Simulation summary

Formula; Space group; Case; Method; Remark; Result
NbRh(101) surface; P4/mmm; slab thickness = 11.4 Å; WC; doubtful: the cells may differ in a second way, such as a distortion that only some of them made, so their differences needn't come from the stated change; density of states within about 0.2 eV of the Fermi level 0.712 states/eV per atom
ordered Cd₀.₅Hg₀.₅Se₀.₅Te₀.₅; P1; tellurium-site bismuth (BiTe) (site 2 of 3), 1 out of 9; r2SCAN; -; "lattice constant a 4.471 Å; lattice constant b 9.027 Å; lattice constant c 10.13 Å; mean distance from the doped site to its 4 nearest neighbours 2.843 Å; change in volume per atom 0.343 %"
BaGa₄; I4/mmm; barium-site lanthanum (LaBa), 1 out of 5; PBEsol; -; density of states within about 0.4 eV of the Fermi level 0.268 states/eV per atom
SrMg2SnSi; I4mm; Ge substituting for Sn, 1 in 5; HSE06; -; substitution energy -0.07 eV
ScPt₂Ge; Cmcm; -; HSE06; -; "transverse speed of sound in a polycrystal 2.399 km/s; elastic Debye temperature 313.7 K"
Ca2Pd6As3; P-62m; (10-10) surface, 12.6 Å film; HSE06; -; density of states within about 0.2 eV of the Fermi level 0.182 states/eV per atom
AgCd₂GaS₂Se₂; Cm; -; HSE06; -; "calculated widest gap near the Fermi level 0.982 eV; calculated gap between filled and empty levels 0.982 eV"
MgZrGa6; P4/mmm; neutral Mg-on-Ga antisite (site 1 of 2), 32-atom cell; OFR2; -; density of states within about 0.4 eV of the Fermi level 0.365 states/eV per atom
Ca₄Pt₃; R-3m; -; PET-OMat-S (machine-learned potential); -; volume 24.4 Å³/atom
LuAuIn; P31m; gold-site cadmium (CdAu) (next to 3 In and 6 Lu), 1 out of 9; optB88-vdW; doubtful: it includes the strain energy of another functional's geometry; substitution energy 1.24 eV
W₅Mo₇; P2/m; neutral tungsten monovacancy (VW) (site 3 of 4), 24 atoms/cell; PBEsol; -; density of states within about 0.4 eV of the Fermi level 0.573 states/eV per atom
calcium hexafluorosilicate (CaSiF₆); Fm-3m; neutral silicon monovacancy (VSi), 32 atoms/cell; LDA; -; "calculated widest gap near the Fermi level 6.627 eV; calculated gap between filled and empty levels 0.000 eV"
HfZr2CN2; I4/mmm; (110) surface, 11.4 Å film; HSE06; -; density of states within about 0.2 eV of the Fermi level 0.210 states/eV per atom
ZrIn₂Al; I4/mmm; neutral native aluminum interstitial (Alᵢ), vs. pure elements, 36 atoms/cell; PET-MAD-S 1.6 (machine-learned potential); -; formation energy 2.11 eV
Ca₃Y₃As₂PS₃; Cm; -; r2SCAN; -; "hole mass (harmonic mean over directions) 0.432 m_e; shear modulus (Hill average) 47.78 GPa; Young's modulus (Hill average) 116.0 GPa; energy of mixing from CaYAsS and CaYPS in the R3m structure 1.006 meV/atom; Poisson's ratio (Hill average) 0.214; longitudinal speed of sound in a polycrystal 5.849 km/s"
Zr₂TiCo₂Si₃; Cmc2₁; -; r2SCAN+rVV10; doubtful: it includes the strain energy of another functional's geometry; formation energy -0.82 eV/atom